* Ni3Mg (10-10) (P6_3/mmc, hexagonal), 8.9 Å thick film: v2-sregTM magnetization M 0.33 μB/atom